{"compound": "amorphous InGaZnO4", "system": "O atom (bonded to 2 In and 2 Zn; 3.35 Å from the defect) at an O vacancy holding one H (charge +1; as H on metal; the missing O was bonded to 1 In, 1 Ga and 1 Zn; nearest metals Ga at 1.8 Å, Zn at 2.1 Å, In at 2.4 Å, Zn at 3.0 Å and Ga at 3.5 Å)", "method": "LAK on r2SCAN geometries", "remark": "such values missed their lab check; a learned potential made the glass; includes a lasting rearrangement of the glass", "¹⁷O C_Q [MHz]": 1.97}
{"compound": "Ge(111)-H surface", "system": "reaction Si2H6(g) + H* → Si2H5* + H2(g) (exchange with a surface group; the molecule's Si atom gives one of its own H atoms to the leaving group, and takes the surface's) at a surface Ge atom, surface cell area 1.25 nm²", "method": "HSE06-D3(BJ)//r2SCAN+rVV10", "remark": "not checked against measurements", "adsorption energy prior to reaction, negative for binding [eV]": -0.34, "E_rxn (separated products vs. separated reactants) [eV]": -0.60, "energy of reaction from isolated reactants to adsorbed products, before any product desorbs [eV]": -0.66, "desorption energy of the gaseous product [eV]": 0.06}
{"compound": "a-WO3 surface (4.1 OH nm⁻²) representing the native oxide of tungsten", "system": "reaction MoF6 → MoF5* + F*, 1.46 nm² supercell, gas pressure 10 Pa", "method": "transition-state theory on rev-vdW-DF2//r2SCAN+rVV10", "remark": "this method missed its lab check on sticking probabilities; from a constrained structure, not a true saddle; one patch of a glass that a learned potential made; the product can fall back, so it assumes a further step that takes 1 s; with estimated vibrations", "log10(r_net / s⁻¹) per site at 150 °C, competing reactions neglected": -4.5, "log10(r_net / s⁻¹) per site at 250 °C, competing reactions neglected": -6.1, "log10(r_net / s⁻¹) per site at 350 °C, competing reactions neglected": -7.2, "log10(r_net / s⁻¹) per site at 450 °C, competing reactions neglected": -7.9}
{"compound": "amorphous In-Ga-Zn oxide (In:Ga:Zn = 4:2:3)", "system": "O atom (bonded to 2 In and 1 Zn; 2.90 Å from the defect) at an O vacancy holding two H (charge +2; as one H on metal and a hydroxyl; the missing O was bonded to 1 In, 1 Ga and 2 Zn; nearest metals Ga at 1.8 Å, Zn at 2.1 Å, In at 2.5 Å, Zn at 2.9 Å and Zn at 3.5 Å)", "method": "LAK on r2SCAN geometries", "remark": "such values missed their lab check; a learned potential made the glass", "¹⁷O C_Q [MHz]": 3.98}
{"compound": "Ti substituting for Ta in amorphous Cu50Ta50", "system": "averaged over sites", "method": "PBEsol on r2SCAN geometries", "remark": "not checked against measurements; a learned potential made the glass; only 2 sites gave a value", "formation energy of the substitutional atom, bulk Ti and Ta references [eV]": -0.24}
{"compound": "atomic F on CO-precovered Ir(111) (3.9 CO/nm²)", "system": "1.03 nm² surface supercell", "method": "rev-vdW-DF2", "shortest F-Ir distance (adsorbate F, surface Ir) [angstrom]": 1.98}
{"compound": "non-crystalline Si3N4 with 4.3 surface NH2 and 4.3 surface NH per square nanometer", "system": "reaction N-H* + MoCl5 → N-MoCl4* + HCl at a full inhibitor layer of acetic acid (bound by AcOH + NH2* → C2H3O2* + NH3; 4.3 per nm²), 1.16 nm² surface unit cell", "method": "rev-vdW-DF2//r2SCAN+rVV10", "remark": "not checked against measurements; its edge-sharing tetrahedra may be unusually reactive; one patch of a glass that a learned potential made; the slab has a lower form", "reaction energy including product desorption, relative to the separated reactants [eV]": -0.06}
{"compound": "ferroelectric orthorhombic ZrO2", "system": "cerium incorporated on the zirconium sublattice", "method": "HSE06", "d_min(Ce–O), q = -3 [angstrom]": 2.25, "off-center distance of the Ce dopant, charge state -3 [angstrom]": 0.22}
{"compound": "amorphous In-Zn-O with In:Zn = 1:3", "system": "O atom (bonded to 1 In and 4 Zn; 3.02 Å from the defect) at an O vacancy (charge 0; the missing O was bonded to 2 In and 2 Zn; nearest metals Zn at 1.5 Å, In at 1.9 Å, In at 2.4 Å, Zn at 2.6 Å and Zn at 3.0 Å)", "method": "r2SCAN", "remark": "such values missed their lab check; a learned potential made the glass; it may ionize in a larger cell; includes a lasting rearrangement of the glass; the sign means little, as η is near 1", "¹⁷O C_Q [MHz]": -3.44, "EFG asymmetry parameter η": 0.96}
{"compound": "the gas-phase silylation SiCl4 + SiH4 → SiH3SiCl3 + HCl", "method": "CCSD(T)//ωB97X-D3(BJ)", "remark": "not checked against measurements", "singlet TS enthalpy relative to isolated reactants (T = 298 K) [kJ/mol]": 277.9}
{"compound": "bixbyite In2O3", "space_group": "Ia-3", "system": "P on O's site, charge +1", "method": "r2SCAN", "remark": "such values missed their lab check, which had only other elements", "initial-state ΔBE(In 3d) vs. defect-free crystal (single atom at r = 2.3 Å from defect center) [eV]": 0.65, "initial-state In 3d BE shift vs. pristine bulk (one atom at 2.5 Å from the defect center, lower-valued of 2 distinct environments there) [eV]": 0.28, "In 3d BE shift vs. defect-free bulk in the initial-state approximation (single atom 2.5 Å from the defect centre, higher-valued of 2 environments at this distance) [eV]": 0.40, "In 3d BE shift vs. the defect-free crystal in the initial-state approximation (single atom 3.3 Å from the defect centre, 3rd highest in value of 3 environments at this distance) [eV]": 0.34, "In 3d BE shift vs. defect-free bulk in the initial-state approximation (single atom 3.3 Å from the defect centre, 2nd highest in value of 3 environments at this distance) [eV]": 0.41, "In 3d binding energy shift from the defect-free crystal in the initial-state approximation, for one atom 3.3 Å from the defect centre (highest value of 3 site types at this distance) [eV]": 0.77}
{"compound": "bare (0001)-oriented ruthenium surface", "system": "C atom (in C6H18N3Ti; bonded to 3 H and N; C-N 1.46 Å; one of 5 alike) of the adsorbed product of the step Ti(NMe2)4 → Ti(NMe2)3* + NMe2*, areal coverage of 0.99 per square nanometer", "method": "RPBE ΔSCF on r2SCAN+rVV10 geometries", "remark": "not checked against measurements; the product may have lower forms", "ΔE_B(C 1s) vs. gas-phase Ti[N(CH3)2]4 (C bonded to 3 H and N) after adding Φ of the adsorbate-free surface to the Fermi-referenced E_B [eV]": -0.57}